Relaxed structures from a DFT study of amorphous Ta48C12N40; melt-quenched

They can include metastable forms, forms that only their symmetry keeps from distorting, and reference structures, such as a clean host or a free molecule. Many lattices were held, and may come from another functional. Learned potentials proposed many of the starting structures, and made any amorphous part.

A cell of the glass (17 C, 56 N and 67 Ta atoms), relaxed in PBEsol with its volume free:
140
Lattice="12.0292 0 0 0 12.0292 0 0 0 12.0292" pbc="T T T"
Ta 10.036 7.986 0.072
Ta 7.936 2.151 0.155
Ta 10.567 4.79 0.278
C 6.551 3.636 0.384
Ta 5.015 5.314 0.643
Ta 5.422 10.829 0.672
N 9.718 3.042 0.829
N 8.943 6.26 0.822
N 9.777 0.285 0.91
Ta 4.439 2.468 0.899
N 0.989 1.772 1.113
Ta 2.556 0.138 1.201
N 3.092 3.794 1.329
Ta 1.976 5.56 1.307
N 11.876 5.955 1.351
N 4.63 0.426 1.525
Ta 0.509 8.003 1.546
Ta 3.193 9.012 1.498
Ta 10.995 10.568 1.531
C 3.657 6.766 1.784
N 10.552 8.495 1.868
N 7.081 11.321 1.888
N 6.287 5.671 2.176
N 7.725 1.894 2.297
C 5.178 9.437 2.275
Ta 6.596 3.64 2.445
Ta 1.717 2.948 2.645
Ta 8.303 6.191 2.716
Ta 8.815 11.984 2.662
Ta 9.535 3.088 2.818
Ta 5.353 7.437 2.798
N 2.782 10.821 2.782
N 0.006 11.632 2.921
Ta 6.001 0.716 2.964
N 5.058 2.598 3.155
C 11.598 3.154 3.241
Ta 11.733 5.206 3.277
Ta 7.096 9.809 3.286
N 9.39 10.121 3.288
C 1.888 5.049 3.399
N 7.345 7.743 3.603
Ta 1.094 9.989 3.594
N 8.164 4.361 3.695
N 10.078 6.448 3.705
N 0.529 7.786 3.673
Ta 2.497 7.077 3.766
N 9.641 1.376 3.864
Ta 10.642 8.473 3.903
Ta 11.667 1.191 4.052
Ta 4.15 10.063 4.188
N 7.605 11.636 4.432
N 4.808 0.091 4.458
N 1.675 2.044 4.485
Ta 3.712 1.891 4.614
C 4.488 7.734 4.611
N 2.378 9.178 4.874
Ta 1.906 4.286 5.323
N 11.276 9.902 5.415
N 11.996 5.113 5.509
Ta 8.973 10.116 5.452
Ta 7.476 4.052 5.572
Ta 6.305 7.627 5.595
Ta 8.913 0.949 5.717
N 3.896 3.611 5.671
N 6.298 5.586 5.704
Ta 10.212 6.054 5.731
N 9.512 8.039 5.729
Ta 6.222 11.214 5.84
N 7.13 2.103 5.926
N 2.656 6.175 5.975
C 11 1.233 6.176
N 9.262 4.337 6.308
N 4.421 10.189 6.341
N 3.211 1.008 6.427
Ta 1.155 1.161 6.389
Ta 3.217 8.185 6.405
Ta 11.183 3.354 6.47
C 7.281 9.393 6.683
Ta 4.534 5.359 6.773
Ta 11.326 8.456 6.986
Ta 11.029 11.319 7.024
N 1.177 3.042 7.134
Ta 0.848 6.232 7.155
N 1.361 8.271 7.256
C 5.001 7.376 7.365
Ta 3.301 2.763 7.579
Ta 8.668 7.799 7.711
C 10.575 6.504 7.778
N 1 11.656 7.761
Ta 4.176 11.921 7.765
Ta 6.593 2.037 7.863
Ta 5.537 9.301 7.938
N 6.22 11.823 7.891
Ta 8.214 11.012 8.061
N 10.743 3.169 8.437
C 5.102 3.744 8.37
Ta 9.249 4.84 8.459
Ta 1.505 9.875 8.521
Ta 9.453 1.697 8.772
N 7.969 3.167 8.77
C 7.593 6.073 8.761
C 3.655 10.194 8.877
N 8.723 9.248 8.999
C 10.139 11.599 8.999
Ta 0.566 3.667 9.121
C 1.109 5.725 9.195
Ta 5.688 6.834 9.316
N 2.505 3.116 9.494
Ta 10.707 9.44 9.561
Ta 3.415 4.988 9.698
Ta 11.206 6.538 9.745
Ta 0.067 11.981 9.815
Ta 4.382 2.22 9.957
N 5.86 8.763 10.023
Ta 6.28 11.983 9.994
N 3.711 7.002 10.062
Ta 6.508 4.055 10.179
N 0.622 1.725 10.338
N 6.437 1.858 10.425
N 9.808 5.043 10.399
Ta 3.258 11.731 10.409
Ta 3.91 8.973 10.548
Ta 7.729 9.198 10.643
N 9.345 1.789 10.737
Ta 1.782 7.066 10.831
Ta 8.219 6.211 10.923
Ta 9.15 11.701 10.95
C 11.942 8.138 11.084
N 4.557 3.908 11.163
N 6.237 6.018 11.239
N 11.897 3.735 11.267
N 2.245 5.147 11.404
N 9.639 9.816 11.537
Ta 1.103 9.928 11.526
N 7.075 10.919 11.489
N 3.227 1.416 11.573
Ta 1.798 3.029 11.617
N 12.005 11.553 11.918
Ta 11.22 1.628 11.96
C 3.225 10.457 12.024

A cell of the glass (17 C, 56 N and 67 Ta atoms), relaxed in PBEsol with its volume free:
140
Lattice="11.9622 0 0 0 11.9622 0 0 0 11.9622" pbc="T T T"
Ta 2.134 4.842 0.071
N 10.619 1.692 0.263
N 11.771 4.48 0.322
Ta 5.863 7.277 0.308
Ta 4.481 10.306 0.454
Ta 0.442 2.486 0.613
Ta 11.925 6.58 0.629
N 9.868 7.293 0.552
N 4.283 0.356 0.659
Ta 10.506 9.246 0.653
C 1.12 0.342 0.945
Ta 8.824 0.815 0.856
N 6.314 9.371 0.927
Ta 3.772 2.303 0.996
Ta 8.592 5.939 1.159
Ta 2.924 7.759 1.237
C 0.655 8.604 1.163
N 9.973 11.154 1.158
C 6.55 5.389 1.282
N 9.155 4.014 1.733
Ta 4.461 5.153 1.701
Ta 1.653 10.36 1.797
N 5.134 3.187 2.213
Ta 7.164 3.515 2.305
N 7.777 1.527 2.361
C 4.722 7.173 2.391
C 3.613 9.8 2.362
Ta 10.962 4.504 2.611
C 0.814 3.455 2.656
N 10.2 8.969 2.654
N 3 1.589 2.827
N 11.675 6.323 2.779
Ta 5.652 9.121 2.806
Ta 0.872 0.828 2.99
Ta 1.741 5.7 2.961
N 10.811 1.016 3.093
N 8.887 6.309 3.14
Ta 6.653 6.373 3.221
Ta 0.258 8.293 3.21
Ta 4.104 11.882 3.175
Ta 10.392 10.945 3.394
N 3.469 4.713 3.601
C 0.421 10.624 3.631
N 6.18 10.994 3.609
Ta 3.127 8.404 3.934
Ta 7.033 0.812 4.078
Ta 2.203 3.067 4.133
Ta 8.998 8.152 4.079
N 5.178 1.484 4.17
Ta 5.109 3.624 4.349
C 7.045 4.476 4.282
C 6.9 8.179 4.306
N 10.372 4.004 4.464
N 1.449 7.166 4.618
Ta 10.289 2.025 4.699
N 1.468 1.296 4.916
Ta 8.907 5.267 4.875
N 9.254 10.125 4.988
N 3.642 11.403 5.127
N 8.462 1.753 5.312
Ta 7.124 10.072 5.3
Ta 1.574 11.274 5.296
Ta 2.956 5.751 5.395
N 9.482 7.075 5.729
N 4.81 5.317 5.93
Ta 5.608 7.492 5.898
N 3.626 7.741 6.015
Ta 4.783 0.92 6.105
C 1.969 4.035 6.096
C 6.843 0.143 6.236
N 5.731 2.845 6.322
Ta 9.095 11.861 6.286
N 11.152 1.951 6.463
Ta 1.626 8.073 6.479
Ta 3.857 9.834 6.5
Ta 6.591 4.784 6.698
Ta 9.843 8.972 6.671
Ta 1.267 2.165 6.761
N 5.942 9.344 6.88
N 8.494 4.057 7.048
N 11.801 8.703 7.026
N 0.817 11.857 7.107
N 3.274 1.701 7.174
Ta 3.986 3.618 7.187
Ta 7.438 2.054 7.26
N 6.847 6.72 7.395
Ta 9.044 6.206 7.554
N 10.369 10.844 7.639
Ta 10.328 3.409 7.726
N 9.214 1.336 7.929
N 11.152 5.337 7.85
N 2.355 9.799 7.941
N 4.391 11.288 7.925
Ta 1.312 4.839 7.963
Ta 6.334 11.185 7.998
N 1.663 6.878 8.165
Ta 7.378 8.507 8.251
Ta 2.556 0.089 8.361
Ta 11.202 0.758 8.38
Ta 0.373 10.215 8.504
N 0.215 2.935 8.609
Ta 11.499 7.245 8.566
C 9.444 8.065 8.613
C 5.846 4.215 8.811
N 4.378 7.856 8.909
N 6.562 1.133 8.968
N 7.701 10.413 9.208
Ta 8.082 4.291 9.282
Ta 5.676 6.317 9.341
Ta 9.677 10.108 9.547
Ta 3.661 9.566 9.595
N 9.861 3.222 9.72
C 0.939 0.179 9.788
Ta 2.936 6.618 9.778
N 3.462 1.434 9.938
Ta 8.373 1.501 9.926
Ta 1.581 2.375 9.987
Ta 3.998 3.766 10.023
N 1.817 4.584 9.964
N 9.936 0.153 10.083
Ta 11.506 4.614 10.105
N 6.836 7.779 10.284
N 5.245 10.679 10.412
C 11.377 6.797 10.514
Ta 9.031 7.177 10.53
N 11.455 9.915 10.561
Ta 5.568 0.822 10.715
Ta 1.086 8.713 10.995
Ta 6.999 9.652 11.025
N 8.483 5.167 11.143
Ta 2.485 0.078 11.318
C 4.481 5.586 11.302
N 8.949 9.247 11.287
N 5.217 2.713 11.421
Ta 6.404 4.374 11.398
Ta 11.522 11.901 11.423
N 7.383 0.406 11.514
N 2.696 9.87 11.509
C 1.859 6.834 11.558
Ta 9.602 3.413 11.785

A cell of the glass (17 C, 56 N and 67 Ta atoms), relaxed in PBEsol with its volume free:
140
Lattice="11.9834 0 0 0 11.9834 0 0 0 11.9834" pbc="T T T"
C 7.405 1.141 0.002
Ta 4.784 4.963 0.137
C 0.571 3.509 0.17
Ta 0.723 5.643 0.191
N 2.895 9.587 0.248
N 10.609 5.812 0.637
Ta 2.946 7.437 0.64
Ta 10.193 3.838 0.726
Ta 4.126 2.004 0.816
Ta 6.004 11.583 0.826
Ta 9.053 0.177 0.906
N 2.773 5.205 0.867
Ta 7.931 9.237 0.888
N 5.717 3.336 1.003
Ta 11.171 7.891 1.082
C 11.972 2.872 1.345
Ta 8.571 6.244 1.302
Ta 1.232 10.471 1.316
N 5.927 9.55 1.436
N 3.924 11.978 1.383
N 11.252 9.985 1.535
C 8.297 4.071 1.621
N 0.57 0.293 1.743
N 0.959 7.024 1.809
Ta 5.695 7.497 1.836
N 9.35 8.178 1.946
Ta 7.121 2.005 1.994
Ta 1.909 3.463 2.021
Ta 3.97 9.973 2.083
N 7.769 11.101 2.102
C 9.225 1.653 2.385
Ta 6.439 4.551 2.644
N 3.732 7.953 2.565
N 3.559 2.252 2.794
Ta 11.295 1.632 2.855
C 7.256 6.473 2.874
Ta 2.143 0.694 2.952
Ta 3.318 5.899 2.989
N 2.179 10.478 3.151
Ta 4.885 0.64 3.273
Ta 10.709 9.925 3.432
Ta 6.679 10.113 3.506
Ta 8.998 3.34 3.691
Ta 8.424 7.979 3.751
N 2.061 4.408 3.92
Ta 0.606 7.463 3.859
Ta 8.839 0.164 3.975
N 4.833 5.026 4.044
N 4.675 10.589 4.032
N 10.884 11.895 4.044
N 10.983 3.233 4.211
C 8.762 10.006 4.283
Ta 3.899 3.336 4.52
N 2.44 6.936 4.494
N 7.236 4.277 4.59
Ta 3.784 8.605 4.615
N 0.268 9.261 4.579
Ta 6.294 6.442 4.699
C 1.312 0.867 4.83
Ta 6.722 2.111 4.981
Ta 0.876 3.02 4.979
N 4.607 1.483 5.247
Ta 1.806 10.754 5.196
C 8.834 1.958 5.291
N 0.025 6.627 5.522
N 4.84 7.386 5.697
N 7.773 7.69 5.789
Ta 1.846 5.466 5.987
Ta 5.269 11.426 5.962
Ta 11.588 0.249 6.053
N 2.73 3.547 6.242
N 2.463 8.861 6.186
Ta 10.228 3.37 6.283
Ta 8.871 9.493 6.401
Ta 2.748 1.39 6.498
N 3.262 11.376 6.496
N 9.649 11.416 6.483
Ta 7.196 4.615 6.589
Ta 0.446 8.602 6.591
N 6.676 0.774 6.741
C 0.163 4.255 6.684
Ta 6.109 8.673 6.792
N 0.383 10.598 6.922
C 9.188 5.154 6.967
N 10.229 8.172 7.069
Ta 8.662 0.943 7.153
Ta 4.668 6.179 7.245
Ta 11.036 6.092 7.279
N 5.226 4.223 7.469
N 1.112 0.877 7.623
Ta 5.778 2.283 7.804
N 6.62 6.292 7.76
Ta 3.412 9.763 7.76
N 5.382 10.507 7.766
N 2.746 5.856 7.908
Ta 8.477 7.049 7.973
N 10.008 2.336 8.103
Ta 0.203 2.553 8.146
N 3.896 1.831 8.165
C 7.63 9.175 8.18
Ta 3.34 3.773 8.312
N 0.512 7.384 8.255
N 4.701 8.127 8.316
Ta 9.224 4.168 9.018
Ta 11.032 8.685 9.027
Ta 0.612 11.434 9.031
N 8.462 0.222 9.213
N 1.562 3.622 9.264
N 11.058 5.059 9.252
Ta 1.038 5.659 9.311
N 2.565 10.65 9.327
Ta 6.158 4.857 9.354
N 10.699 10.74 9.35
Ta 5.853 9.502 9.524
C 6.587 2.739 9.661
Ta 8.644 10.162 9.721
N 0.074 1.355 9.871
Ta 3.946 6.916 9.9
Ta 10.034 1.352 10.019
C 8.159 5.737 9.97
Ta 6.71 0.654 10.115
N 4.077 4.693 10.154
Ta 10.144 6.466 10.526
Ta 1.721 9.039 10.548
N 5.257 11.215 10.693
N 1.984 6.913 10.776
C 9.498 3.12 10.93
N 7.247 8.984 10.91
C 11.371 8.247 11.026
Ta 6.936 7.006 11.149
N 2.777 1.493 11.19
Ta 2.512 3.609 11.155
N 1.056 11.143 11.202
Ta 3.24 11.491 11.18
Ta 11.111 10.343 11.428
Ta 7.429 3.303 11.488
N 9.08 10.412 11.723
N 10.695 0.496 11.782
C 4.885 7.2 11.826
Ta 0.708 1.308 11.911
